Calculated properties

cubic columbium (Nb) (#229), F–vacancy complex, exposed to HF and H2 at 1 bar each, equilibrium vacancy population, compound formation suppressed | RPBE on rescaled r2SCAN geometries (remark: not checked against measurements) | log₁₀ ceq (dissolved F atoms per host atom, T = 100 °C): -33.0 | log₁₀ ceq (dissolved F atoms per host atom, T = 400 °C): -19.8 | log₁₀ ceq (dissolved F atoms per host atom, T = 800 °C): -13.7